Crystal; System; Theory; Remark; Result
amorphous HfO2 with 6.7 OH/nm²; "reaction HfCl4 → HfCl3* + Cl* at a full inhibitor layer of dichlorodimethylsilane (bound by SiMe2Cl2 + H* → SiC2H6Cl* + HCl; 3.3 per nm²), supercell area of 1.19 nm²"; HSE06-D3(BJ)//r²SCAN+rVV10; "not checked against measurements; one patch of a glass that a learned potential made"; reaction energy (from the separated reactants to the adsorbed products) 0.32 eV
clean Ru(0001) surface; "reaction Ru(tmm)(CO)3 → Ru(tmm)(CO)2* + CO* (Ru(tmm)(CO)3 = tricarbonyl(trimethylenemethane)ruthenium) at a full inhibitor layer of p-toluidine (bound by toluidine → C7H8N* + ½ H2; 1.9 per nm²), less one molecule per cell,, 1.57 nm² supercell, gas pressure 10 Pa"; transition-state theory on r²SCAN+rVV10; "not checked against measurements; an unconfirmed saddle; the product can fall back, so it assumes a further step that takes 1 s; with estimated vibrations"; "log10 of the net rate per site in s⁻¹, ignoring competing reactions (150 °C) 0.3; log10 of the net rate per site in s⁻¹, ignoring competing reactions (250 °C) 0.2; log10 of the net rate per site in s⁻¹, ignoring competing reactions (350 °C) 0.2"